First-principles data

[DFT (PBEsol)] Zn₃AuPt₂TiHf₂ (Cmcm): formation energy from the elements = -0.65 eV atom⁻¹
[r2SCAN meta-GGA] NiCo₃Si₄ (R3): formation energy from the elements = -0.47 eV atom⁻¹
[r2SCAN meta-GGA] HfPr₃Sb₅ (P6₃/mcm), no spin: formation energy from the elements = -1.09 eV atom⁻¹
[r²SCAN+rVV10] thallium bismuth selenide (TlBiSe₂) (P6₃/mmc): formation energy from the elements = -0.50 eV atom⁻¹
[HSE06 hybrid DFT] Pt₃MnO₈ (P2/m): formation energy from the elements = -0.74 eV atom⁻¹
[r2SCAN meta-GGA] β-Sr2SiO4 (P21/c): formation energy from the elements = -3.30 eV atom⁻¹ [lab value: formation enthalpy = -2329 kJ/mol, or -3.448 eV/atom (monoclinic)]
[r²SCAN+U] PtCu₂Y₂Ba₃O₁₀ (C2/m): formation energy from the elements = -2.49 eV atom⁻¹
[r²SCAN+rVV10] NbVTe2Cl6O2F8 (Pm): formation energy from the elements = -2.10 eV atom⁻¹
[r2SCAN meta-GGA] Al₂ZnNi (Fm3̄m): formation energy from the elements = -0.20 eV atom⁻¹
[r²SCAN+rVV10] Se₉S (P3₁21): formation energy from the elements = 0.01 eV atom⁻¹
[r2SCAN meta-GGA] B₂CN (Pmma): formation energy from the elements = -0.49 eV atom⁻¹
[r2SCAN meta-GGA] ordered Hf₀.₇₅Ti₀.₂₅O₂ (I4̄2m): formation energy from the elements = -3.65 eV atom⁻¹
[r2SCAN meta-GGA] yttrium oxytelluride (Y₂O₂Te) (I4/mmm): formation energy from the elements = -3.26 eV atom⁻¹
[HSE06 hybrid DFT] aluminum monoxycarbide (Al₂CO) (I4̄2d): formation energy from the elements = -1.31 eV atom⁻¹
[B3LYP] SrGe₃Se₄ (R3m): formation energy from the elements = -0.76 eV atom⁻¹
[r2SCAN meta-GGA] pyrite-type magnesium fluoride: formation energy from the elements = -3.78 eV atom⁻¹ [lab value: MgF2 (sellaite, P42/mnm): formation enthalpy = -1124.2 kJ/mol (298.15 K)]
[DFT (PBEsol)] Sc6ZrTe9 (P-31m): formation energy from the elements = -1.17 eV atom⁻¹
[r2SCAN meta-GGA] osmium monoboride (OsB) (P6̄m2): formation energy from the elements = -0.26 eV atom⁻¹
[r²SCANh] Zn4Te3S (Pmn21): formation energy from the elements = -0.69 eV atom⁻¹
[r2SCAN meta-GGA] Li2Ag4As2TeS7 (Pm): formation energy from the elements = -0.37 eV atom⁻¹
[r2SCAN meta-GGA] BaSeF (C2/m): formation energy from the elements = -2.83 eV atom⁻¹
[r2SCAN meta-GGA] AlRb₅O₄ (P2₁/c): formation energy from the elements = -1.80 eV atom⁻¹
[r2SCAN meta-GGA] ScMgBe2B8 (Amm2): formation energy from the elements = -0.30 eV atom⁻¹
[r²SCAN+rVV10] CuCoSr₁₆Si₃₀ (Pmm2): formation energy from the elements = -0.41 eV atom⁻¹